Computed values

monoclinic polymorph of HfO2 (space group P21/c), epitaxially strained to the (001) plane of the polar phase at -1% biaxial strain, in its own lowest-energy orientation
functional: r2SCAN meta-GGA
remark: not checked against measurements
total energy relative to the ferroelectric orthorhombic (Pca2_1) film: -52.2 meV per formula unit